Simulation summary

According to r2SCAN meta-GGA, interstitial H in amorphous InGaZnO4 (cooled at 270 K/ps) (charge -1, with H bonded to Zn at 1.64 Å, Zn at 1.79 Å, and 2.58 Å from the nearest O) (remark: a learned potential made the glass; this method's wavenumbers just missed their lab check) has a wavenumber of the stiffest harmonic H mode of 1534 cm-1 and a QTAIM charge of H of -0.44 e.